Calculated properties

r2SCAN+rVV10 + transition-state theory with a kT/h prefactor run on an O vacancy near the interface of amorphous HfO2 on amorphous SiO2, 5.5 Å into the amorphous HfO2 from interface 1, total charge 0, reaction: the O vacancy + H2 → 2 H on its cations (remark: one path at one site in one model; not checked against measurements) finished: zero-point-corrected log10 of the reverse reaction rate in s⁻¹ at 125 °C = -15.0, zero-point-corrected log10 of the reverse reaction rate in s⁻¹ at 400 °C = -3.4